First-principles data

monoclinic iron(III) phosphate was studied in r2SCAN+U, with HSE06's ε∞, where its static permittivity equals 7.7. ZnAlSbTe (R3m) was studied in HSEsol, where its static permittivity equals 10.7. SrDy2O4 (Pnma) was studied in r2SCAN, where its static permittivity equals 19.1. Ag4HgGe2S7 (Cc) was studied in r2SCANh, where its static permittivity equals 12.2. Within r2SCANh, kesterite-type Ag2ZnGeS4 is found to have a static permittivity of 8.6. Within r2SCANh, monoclinic AlNbO4 (C2/m) is found to have a static permittivity of 12.1. As measured, AlNbO4 (C2/m) has a static permittivity of 12 (ceramic, microwave frequency). MgHfO3 (R3c) was studied in r2SCAN, where its static permittivity equals 16.2. Within r2SCANh, pseudobrookite Sc2TiO5 is found to have a static permittivity of 20.1. Within HSEsol, K2CuNbSe4 (Fddd) is found to have a static permittivity of 8.6. Within r2SCANh, Li4Sr3Ge2N6 (C2/m) is found to have a static permittivity of 19.8. MnMoTeO6 (P21212) was studied in r2SCAN+U+rVV10, with HSE06's ε∞, where its static permittivity equals 17.1. Within HSE06, Sr2Al2O5 (Ima2) is found to have a static permittivity of 15.9.